Calculated properties

crystal; space group; theory; remark; electron mean free path at 295 K, as ρλ over the phonon-limited resistivity (xx, along a) [nm]; electron mean free path at 295 K, as ρλ over the phonon-limited resistivity (yy, along b) [nm]; electron mean free path at 295 K, as ρλ over the phonon-limited resistivity (zz) [nm]; current-weighted electron mean free path at 295 K (xx, along a) [nm]; current-weighted electron mean free path at 295 K (yy, along b) [nm]; current-weighted electron mean free path at 295 K (zz) [nm]
monoclinic CoGe; No. 12; RPBE + Boltzmann transport; the same calculation in r2SCAN missed its lab check; 5.66; 8.56; 4.45; 6.96; 9.55; 5.38